r²SCAN predicts that K2PdIF3 in #38 has a D_calc of 4.07 g/cm³, a formation energy ΔE_cp relative to the most competing phases of 54 meV atom⁻¹ and an energy of cohesion of 3.42 eV atom⁻¹.
r²SCAN predicts that HoScB4 in #47 has a D_calc of 6.37 g/cm³, a formation energy ΔE_cp relative to the most competing phases of 23 meV atom⁻¹ and a total DOS at the Fermi energy of 0.30 per eV per atom.
r2SCAN+rVV10 gives SeO2 in #76 a D_calc of 3.81 g/cm³ and an energy of cohesion of 3.50 eV atom⁻¹. Experiment gives SeO2 (downeyite, P42/mbc) a density of 4.15 g/cm³.
r2SCAN+rVV10 predicts that KAuHg2H2 in #71 has a D_calc of 8.11 g/cm³, a formation energy ΔE_cp relative to the most competing phases of 51 meV atom⁻¹ and an energy of cohesion of 1.96 eV atom⁻¹.
r²SCAN gives LuAlO3 in Pnma a D_calc of 8.37 g/cm³, a formation energy ΔE_cp relative to the most competing phases of 8 meV atom⁻¹ and an energy of cohesion of 6.90 eV atom⁻¹. As measured, LuAlO3 (Pnma) has a density of 8.34 g/cm³ (perovskite, single crystal).
r²SCAN predicts that SrAgAs in #194 has a D_calc of 6.01 g/cm³ and an energy of cohesion of 3.43 eV atom⁻¹.
r²SCAN gives YRhPdPb in #216 a D_calc of 10.83 g/cm³, a formation energy ΔE_cp relative to the most competing phases of 61 meV atom⁻¹, an energy of cohesion of 4.76 eV atom⁻¹ and a total DOS at the Fermi energy of 0.61 per eV per atom.
r2SCAN+rVV10 gives TlCrS2 in R3m a D_calc of 6.54 g/cm³, a formation energy ΔE_cp relative to the most competing phases of 1 meV atom⁻¹ and an energy of cohesion of 3.92 eV atom⁻¹.
r2SCAN+D4 gives Nb7Se2 in #139 a D_calc of 7.93 g/cm³, a formation energy ΔE_cp relative to the most competing phases of 4 meV atom⁻¹ and a total DOS at the Fermi energy of 0.72 per eV per atom.
r²SCAN gives sulvanite Cu3VS4 in #215 a D_calc of 3.95 g/cm³, a formation energy ΔE_cp relative to the most competing phases of -122 meV atom⁻¹ and an energy of cohesion of 4.24 eV atom⁻¹. Experiment gives Cu3VS4 (P-43m) a density of 3.86 g/cm³ (sulvanite).
r²SCAN predicts that NaAlP2S6 in #43 has a D_calc of 2.13 g/cm³, a formation energy ΔE_cp relative to the most competing phases of 16 meV atom⁻¹ and an energy of cohesion of 3.68 eV atom⁻¹.
r2SCAN+rVV10 predicts that Li2PtH4 in I4/mmm has a D_calc of 5.37 g/cm³, a formation energy ΔE_cp relative to the most competing phases of 7 meV atom⁻¹ and an energy of cohesion of 3.13 eV atom⁻¹.
r²SCAN gives MgZr4C3 in #166 a D_calc of 5.50 g/cm³, a formation energy ΔE_cp relative to the most competing phases of 16 meV atom⁻¹, an energy of cohesion of 6.71 eV atom⁻¹ and a total DOS at the Fermi energy of 0.30 per eV per atom.
r2SCAN+rVV10 gives K3Sr2As3 in #108 a D_calc of 3.32 g/cm³, a formation energy ΔE_cp relative to the most competing phases of 24 meV atom⁻¹ and an energy of cohesion of 2.87 eV atom⁻¹.
r2SCAN+rVV10 predicts that Hg3ZrTe2Br6 in #12 (treated as non-magnetic) has a D_calc of 6.11 g/cm³ and an energy of cohesion of 2.76 eV atom⁻¹.
r2SCAN+D4 predicts that SbOBr in #62 has a D_calc of 4.85 g/cm³ and a formation energy ΔE_cp relative to the most competing phases of 21 meV atom⁻¹.